Simulation summary

Within PBE, alpha-germanium(001) (4.3-Å-thick slab passivated with hydrogen) is found to have a centre-to-centre vertical distance between the film's highest and lowest atoms other than hydrogen of 2.782 Å and a closest contact distance among atoms other than hydrogen of 2.468 Å.
Within LDA, lonsdaleite elemental silicon(11-20) (9.5-Å-thick slab passivated with hydrogen) is found to have a centre-to-centre vertical distance between the film's highest and lowest atoms other than hydrogen of 7.582 Å and a closest contact distance among atoms other than hydrogen of 2.332 Å.
The (110) surface of zinc-blende SiGe in F-43m (7.9 Å film, hydrogen-capped) was studied in r²SCAN, where its centre-to-centre vertical distance between the film's highest and lowest atoms other than hydrogen equals 5.829 Å and its closest contact distance among atoms other than hydrogen equals 2.384 Å.
zincblende carborundum(110) (10.8-Å-thick slab passivated with hydrogen) was studied in PBE, where its centre-to-centre vertical distance between the film's highest and lowest atoms other than hydrogen equals 9.258 Å and its closest contact distance among atoms other than hydrogen equals 1.874 Å.
Within PBEsol, the (010) surface of SiSn in Cm (6.3 Å film, hydrogen-capped) is found to have a centre-to-centre vertical distance between the film's highest and lowest atoms other than hydrogen of 4.344 Å and a closest contact distance among atoms other than hydrogen of 2.341 Å.
Within PBEsol, Ge1 Sn1(11-20) in P63mc, No. 186 (4.3-Å-thick slab passivated with hydrogen) is found to have a centre-to-centre vertical distance between the film's highest and lowest atoms other than hydrogen of 2.104 Å and a closest contact distance among atoms other than hydrogen of 2.608 Å.